r²SCAN run on a-Al₀.₅₅Si₀.₃₆La₀.₀₉O₁.₂₄N₀.₂₉ (remark: a learned potential made the glass) finished: calculated electronic band gap taking tail states into account = 3.36 eV
r²SCAN+rVV10 run on a-Hf₀.₇₉Zr₀.₂₁O₁.₈N₀.₁₄ (remark: a learned potential made the glass) finished: volumetric mass density = 8.699 g cm⁻³, Young's modulus = 146 GPa, mean coordination of the cations = 6.33, mean nearest-neighbour bond distance = 2.114 Å, energy of formation = -3.57 eV atom⁻¹
r²SCAN with HSE06's shift run on a-ZrO₂-GeO₂-TeO₂ (molar ratio 32:5:63) (remark: a learned potential made the glass) finished: calculated band gap energy by the Tauc method = 3.84 eV, refractive index at 633 nm = 2.093
r²SCAN with HSE06's shift run on a-SnO₂–ZnO–In₂O₃–HfO₂ (49.5 mol% SnO₂, 28.6 mol% ZnO, 9.9 mol% In₂O₃, 12.1 mol% HfO₂) (remark: a learned potential made the glass) finished: calculated band gap energy by the Tauc method = 2.49 eV, refractive index at 633 nm = 2.072